Simulation summary

transition-state theory on r2SCAN+rVV10 predicts that the reaction GeH4(g) → GeH3* + H* (dissociative adsorption) at the two atoms of one dimer (bare Si and bare Si) on clean Si(001)-2×1, strained by +3.0% in its plane (2.51 nm² cell) (remark: this method missed its lab check on barriers) has a decadic logarithm of the rate per available site in 1/s, from the gas phase over the barrier, at 1 Torr and 400 °C of 3.8, a decadic logarithm of the rate per available site in 1/s, from the gas phase over the barrier, at 1 Torr and 600 °C of 3.6, a decadic logarithm of the rate per available site in 1/s, from the gas phase over the barrier, at 1 Torr and 800 °C of 3.5, a decadic logarithm of the rate per available site in 1/s, from the gas phase over the barrier, at 1 Torr and 1000 °C of 3.5, a log10 of the rate constant in s⁻¹ from the adsorbed state at 400 °C of 10.2 and a log10 of the rate constant in s⁻¹ from the adsorbed state at 600 °C of 10.7.
transition-state theory on r2SCAN+rVV10 gives the etch step (*CH2)(*O)2SiF + CH3F(g) → (*O)2SiF2 + *CH2(CH3) (CH3F breaking the Si-C back bond; CH2 in place of one of the site's O neighbours) on α-cristobalite SiO2(101) with 4.9 single Si-OH groups per nm² (1.63 nm² surface cell) (remark: this method missed its lab check on barriers) a log10 of the rate in s⁻¹ at which a free site reacts over the barrier with the gas at 1 Torr, 25 °C of -45.1, a log10 of the rate in s⁻¹ at which a free site reacts over the barrier with the gas at 1 Torr, 250 °C of -24.8, a log10 of the rate in s⁻¹ at which a free site reacts over the barrier with the gas at 1 Torr, 600 °C of -13.8, a log10 of the rate constant (s⁻¹) from the adsorbed state at 25 °C of -40.6, a log10 of the rate constant (s⁻¹) from the adsorbed state at 250 °C of -18.2 and a log10 of the rate constant (s⁻¹) from the adsorbed state at 600 °C of -6.2.